formula & space group & case & method & incompressibility [GPa] \\
\hline
Li$_2$SiSO$_6$ & R3, rhombohedral & - & r2SCAN & 125 \\
SnPb$_2$SrTe$_4$ & P4/mmm, tetragonal & - & PET-OMat-S (machine-learned potential) & 37 \\
BaSeBr & Immm, orthorhombic & in the BaSBr lattice & PBEsol & 28 \\
Cu$_3$BrI$_2$ & Imm2, orthorhombic & - & r2SCAN & 45 \\
LiYBaSe$_3$ & Cmcm, orthorhombic & - & MACE-MPA-0 (machine-learned potential) & 41 \\
Nb$_2$SiC & P6$_3$/mmc, hexagonal & - & SevenNet-l3i5 (machine-learned potential) & 176 \\
inverse Heusler CoFe$_2$Ge & - & - & SevenNet-0 (machine-learned potential) & 189 \\
InGaPSb & P3m1 & - & BEEF-vdW & 48 \\